Formula & System & Functional & Remark & Result \\
\hline
the reaction Si3H8* → SiH3SiHSiH3* + H* on Co/Si-terminated CoSi(100) precovered with 1.9 (EtCp) per nm² & 1.56 nm² cell & optB88-vdW//rev-vdW-DF2 & the same calculation in rev-vdW-DF2 missed its lab check on clean surfaces' barriers; the barrier may be too high, as the path starts above the reactants' lowest state & reverse activation barrier from the separately adsorbed products 0.89 eV; energy of the transition state relative to the gas-phase reactant -2.08 eV \\
C54-TiSi2(111) surface step SiH2I2(a) → SiHI2(a) + H(a) (Si-terminated, 4.4 CH3CH(CH3)O/nm² preadsorbed) & 1.36 nm² surface supercell & optB88-vdW//rev-vdW-DF2 & the same calculation in rev-vdW-DF2 missed its lab check on clean surfaces' barriers; the surface itself rearranges; the layer rearranges into a higher form than its reference, and a lower one may exist; the layer has a lower arrangement that the search missed; counts from the reactant's rearranged layer; the top may be too high, as its layer is in a higher form than the reactant's; the search may have missed a lower arrangement of the layer & reverse activation barrier from the separately adsorbed products 1.43 eV \\
dissociation of adsorbed SiHCl3 into adsorbed SiHCl2 and adsorbed Cl on Ni-terminated δ-Ni2Si(100), axes ordered b < a < c, at a CH2CHCH2 precoverage of 2.9 nm⁻² & 1.05 nm² surface supercell & RPBE//rev-vdW-DF2 & the barrier may be too high, as the path starts above the reactants' lowest state; the layer rearranges into a higher form than its reference, and a lower one may exist & reverse activation barrier from the separately adsorbed products 0.85 eV; energy of the transition state relative to the gas-phase reactant 1.25 eV; energy of the transition state less that on the clean surface, both relative to the gas 1.57 eV \\
reaction Si3H8* → SiH3SiH2SiH2* + H* on Si-terminated MnP-type RhSi(011) (axes b < a < c) precovered with 4.4 PF3 per nm² & 1.58 nm² surface supercell & RPBE//rev-vdW-DF2 & the saddle has no imaginary mode on a rigid slab & reverse activation barrier from the separately adsorbed products 0.32 eV \\
the reaction SiH3Cl* → SiH3* + Cl* on Ru/Si-terminated CsCl-type RuSi(110) precovered with 3.1 PF3 per nm² & 0.97 nm² cell & rev-vdW-DF2 & this method missed its lab check on clean surfaces' barriers; the barrier may be too high, as the path starts above the reactants' lowest state & reverse activation barrier from the separately adsorbed products 0.53 eV; energy of the transition state relative to the gas-phase reactant -0.63 eV; energy of the transition state less that on the clean surface, both relative to the gas 0.26 eV \\
cleavage of SiH2I2* into SiH2I* and I* on the (111) face of Ni/Si-terminated NiSi predosed with 1.9 Me-amd per square nanometre & 1.54 nm² cell, Me-amd: N,N'-dimethylacetamidinate & r2SCAN+rVV10//rev-vdW-DF2 & the same calculation in rev-vdW-DF2 missed its lab check on clean surfaces' barriers; the layer rearranges into a higher form than its reference, and a lower one may exist; the saddle has no imaginary mode on a rigid slab; the search may have missed a lower arrangement of the layer; the barrier may be too low, as DFT didn't follow the whole path & reverse activation barrier from the separately adsorbed products 1.68 eV \\
Si2H6* → SiH3SiH2* + H* on Mo(110) already carrying 7.1 × 10¹⁴ F adatoms/cm² & 1.12 nm² surface supercell & r2SCAN+rVV10//rev-vdW-DF2 & the same calculation in rev-vdW-DF2 missed its lab check on clean surfaces' barriers; the layer rearranges into a higher form than its reference, and a lower one may exist; an adsorbate has partly split & reverse activation barrier from the separately adsorbed products 0.21 eV \\
SiHCl3* → SiHCl2* + Cl* on F-precovered, Si-terminated NbSi2(10-12) (16.3 F/nm²) & 1.53 nm² surface supercell & optB88-vdW//rev-vdW-DF2 & the same calculation in rev-vdW-DF2 missed its lab check on clean surfaces' barriers; the surface itself rearranges; the layer rearranges into a higher form than its reference, and a lower one may exist; an adsorbed state may be short-lived; the layer has a lower arrangement that the search missed; the barrier may be too high, as the path starts above the reactants' lowest state; may include a further rebuilding of the surface & reverse activation barrier from the separately adsorbed products 2.94 eV \\
the reaction HCHO* → HCO* + H* on Ru(0001) precovered with 2.0 CH2CHCHCH2 per nm² & 1.02 nm² cell & RPBE//rev-vdW-DF2 & an adsorbed state may be short-lived & reverse activation barrier from the separately adsorbed products 0.64 eV \\
the reaction SiHCl3* → SiHCl2* + Cl* on Si-terminated tetragonal WSi2(112) precovered with 6.4 Br per nm² & 1.24 nm² cell & RPBE//rev-vdW-DF2 & the surface itself rearranges; the layer rearranges into a higher form than its reference, and a lower one may exist; the layer has a lower arrangement that the search missed; the barrier may be too high, as the path starts above the reactants' lowest state & reverse activation barrier from the separately adsorbed products 1.65 eV \\
the reaction Al(CH3)* → Al* + CH3* on Al/Rh-terminated RhAl(110) precovered with 4.0 Cl per nm² & 1.01 nm² cell & optB88-vdW//rev-vdW-DF2 & the same calculation in rev-vdW-DF2 missed its lab check on clean surfaces' barriers; the layer rearranges into a higher form than its reference, and a lower one may exist; an adsorbed state may be short-lived; the barrier may be too high, as the path starts above the reactants' lowest state & reverse activation barrier from the separately adsorbed products 0.31 eV \\
the reaction Rh(CH3C(O)CHC(CH2)O)(acac)2* → Rh(acac)2* + CH3C(O)CHC(CH2)O* on Rh(111) precovered with 23.5 B per nm² & 1.57 nm² cell, acac: acetylacetonate & rev-vdW-DF2 & this method missed its lab check on clean surfaces' barriers; the surface itself rearranges; the layer rearranges into a higher form than its reference, and a lower one may exist; the layer has a lower arrangement that the search missed; counts from the reactant's rearranged layer; the search may have missed a lower arrangement of the layer & reverse activation barrier from the separately adsorbed products 3.62 eV \\